First-principles data

According to r2SCAN+rVV10, CoVO4 in Cmcm has a cell volume per atom of 10.4 Å^3/atom. According to HSE03, an isolated sheet of TiMo4S8Se2 in Cm (number of layers: 1) (remark: doubtful: the gap is so narrow that the bands may be crossed or inverted) has a calculated direct band gap of 0.191 eV. According to LDA, Li substituting for Zn in Cu6Zn in R-3 (1 in 4) has a DOS within ~0.4 eV of E_F of 0.292 states/eV per atom. At the optB88-vdW level, a (11-20)-oriented surface of La2PdCuGe2 in P-6m2 (8.6 Å thick film) shows a DOS within ~0.2 eV of E_F of 0.849 states/eV per atom. According to rev-vdW-DF2, a (100)-oriented surface of Sc5AsSe4 in Immm (7.6 Å thick film) has a calculated energy gap of 0.00 eV. At the HSE06 level, a (001)-oriented surface of Pd2Al in Pnma (7.8 Å thick film) shows a calculated energy gap of 0.00 eV. According to r²SCAN, a neutral Sn-on-As antisite in Sn3Sb2As in I4/mmm (30-atom cell, from the pure elements) has an E_f of 0.32 eV. According to LDA, Ga3Al2P4Sb in Cm has an electron effective mass m* of 0.36 m₀. At the LDA level, CsKOs2F12 in R-3m (remark: doubtful: it includes the strain energy of another functional's geometry) shows a ΔE_mix vs. R-3m CsOsF6 and R-3m KOsF6 of 2.544 meV per atom. At the PBEsol level, a (100)-oriented surface of Y2Sc2CSb2 in I4/mmm (6.7 Å thick film) shows an E_surf of 1.23 J m-2. According to HSE06, Cu substituting for Co in CoIn5 in I4/mcm (1 in 4) has a DOS within ~0.4 eV of E_F of 0.334 states/eV per atom. At the r²SCAN level, Hg2Zn8S2Te7Se in C2 shows an onset energy of strong light absorption (abs. coeff. 10/μm) of 2.006 eV, a reflectance R at λ = 589 nm of 28.89 %, a refractive index at a wavelength of 589 nm of 3.200, an imaginary part of the refractive index at 589 nm of 0.601, a refractive index at a wavelength of 193 nm of 1.925 and an imaginary part of the refractive index at 193 nm of 2.168. According to AM05, a (10-10)-oriented surface of NbV5 in P-3m1 (3.7 Å thick film) has a DOS within ~0.2 eV of E_F of 1.710 states/eV per atom. At the PBEsol level, a neutral Sb interstitial in Sr2Sb2O2S3 in C2/m (27-atom cell) (remark: doubtful: the moment doesn't fit the electron count, so bands are partly filled on this k-mesh) shows a total magnetic moment per cell of 0.726 μB and a largest on-site spin moment of 0.091 μB. At the PBEsol level, PdCo2Ge2 in P4/mbm shows a C33 of 342.6 GPa, a C44 of 59.35 GPa, a ν_H of 0.337, a longitudinal wave velocity of the polycrystalline aggregate of 5.501 km/s, an aggregate shear-wave velocity V_S of 2.725 km/s and a Debye temperature derived from elastic moduli of 392.3 K. According to vdW-DF3-opt2, a (001)-oriented surface of Zr8Cu in I4/mmm (4.2 Å thick film) has a DOS within ~0.2 eV of E_F of 1.136 states/eV per atom. At the LDA level, a (010)-oriented surface of InAlBP3 in Imm2 (5.5 Å thick film) (remark: doubtful: it includes the strain energy of another functional's geometry) shows an E_surf of 1.06 J m-2. At the r²SCAN level, Pb_Al (site 2 of 4) in InGa3Al4P8 in R3m (1 out of 12) shows a lattice parameter a of 3.929 Å, a lattice constant c of 76.90 Å, an avg. dopant–NN distance (4 neighbors) of 2.677 Å and a ΔV_atom/V_atom of 1.706 %. According to PBEsol, CaMg3Ge8O20 in Pm has a ΔH_f of -2.08 eV atom⁻¹. At the MACE-MPA-0 (machine-learned potential) level, C_P (site 1 of 2) in Y5P4Sb in R-3m (1 out of 12) shows an energy of substitution of 3.26 eV. According to WC, a (10-11)-oriented surface of La2CuAl6Si4 in R-3m (10.8 Å thick film) (remark: doubtful: it includes the strain energy of another functional's geometry) has an E_surf of 1.29 J m-2. At the PBEsol level, rutile tin dioxide shows a median optical excitation energy of 8.117 eV. At the PBEsol level, Sb_P (3-fold site) in BaP3 in C2/m (1 out of 24) shows an energy of substitution of 0.75 eV. At the HISS level, Ag_Fe in CsCl-type iron monosilicide (3.7% Ag-doped) (remark: doubtful) shows a DOS within ~0.4 eV of E_F of 0.096 states/eV per atom. According to HSE06, a (100)-oriented surface of Zn2VO4 in C2/m (15.2 Å thick film) has a magnetization M of 0.14 μB per atom. At the r2SCAN+D3(BJ) level, an isolated sheet of Mo4ReS9Te in Cm (thickness of 2 layers) shows an energy of cleavage of 0.45 J m-2. According to PET-MAD-S 1.6 (machine-learned potential), YPd2Si in P63/mmc has a C44 of 52.70 GPa, a ν_H of 0.321, a longitudinal wave velocity of the polycrystalline aggregate of 5.152 km/s, an aggregate shear-wave velocity V_S of 2.645 km/s and a Debye temperature derived from elastic moduli of 336.8 K. According to LDA, Ge2BiInTe5 in P3m1 has a DOS within ~0.4 eV of E_F of 0.307 states/eV per atom. According to r2SCAN+SOC, RbLi2F3 in Immm has a cell volume per atom of 12.1 Å^3/atom. According to PBEsol, neutral Va_Si in ScCu6Si2 in P4/mmm (36-atom simulation cell, with respect to the elemental phases) has an E_f of 1.75 eV. According to HSE06, the (10-10) surface of CsKNaP in P-3m1 (4.5 Å film) has a calculated direct band gap of 0.335 eV. According to MS0, a (100)-oriented surface of ScIn2AlN4 in I-4 (9.6 Å thick film) has a VBM depth below vacuum of 5.25 eV.